Computed values

Q: What does GGA-PBE give for Ni2PCl in P3m1?
A: The density of states N(E) averaged over approximately EF ± 0.2 eV is 0.925 states/eV per atom, the mean Fermi speed is 1.394 10⁵ m/s, the spin polarisation of the electronic states near the Fermi level is -49.48 % and the maximum atom-resolved spin moment is 0.507 μ_B.

Task: estimate the PBE+SOC result for HfB2 (hafnium diboride) in P6/mmm (fixed NbB2 cell).
Answer: density of states N(E) averaged over approximately EF ± 0.2 eV 0.095 states/eV per atom

Task: estimate the rVV10 result for 1T-vanadium disulfide in P-3m1 (fixed CrS2 cell) (remark: doubtful).
Answer: density of states N(E) averaged over approximately EF ± 0.2 eV 0.485 states/eV per atom and spin polarisation of the electronic states near the Fermi level 62.98 %

Q: What does WC give for Cu2NF in P-4m2 (under an applied pressure of 15 GPa)?
A: The density of states N(E) averaged over approximately EF ± 0.2 eV is 0.298 states/eV per atom and the mean Fermi speed is 3.690 10⁵ m/s.

Q: What does GGA-PBEsol give for SnSiGe2 in R3m?
A: The density of states N(E) averaged over approximately EF ± 0.2 eV is 0.065 states/eV per atom.

Q: What does GGA-PBEsol give for HgCuO in Cmme (on the lattice of InCuO)?
A: The density of states N(E) averaged over approximately EF ± 0.2 eV is 0.382 states/eV per atom.

Q: What does GGA-PBE give for Cu2FBr in Pmmn (remark: doubtful)?
A: The density of states N(E) averaged over approximately EF ± 0.2 eV is 0.115 states/eV per atom.

Q: What does AM05 give for YCo3B2 in P6/mmm?
A: The density of states N(E) averaged over approximately EF ± 0.2 eV is 0.558 states/eV per atom.